Computed values

## antipolar o-ZrO2 (Pbca) with 6.25% In cation substitution compensated by 1.56% vacancies on the O sublattice, Zr30In2O63 SQS supercell, one configuration, matched to the polar phase's (111) plane at -2% biaxial strain, own lowest-energy orientation
DFT (LDA) results
remark: not checked against measurements
calculated electronic band gap (counting any defect levels): 3.3 eV

## P21/c Hf0.25Zr0.75O2 with 6.25% of the cations replaced by Si, unstressed, disorder represented by a single Zr23Hf7Si2O64 quasirandom cell
DFT-HSE06 results
remark: not checked against measurements
calculated electronic band gap (counting any defect levels): 5.5 eV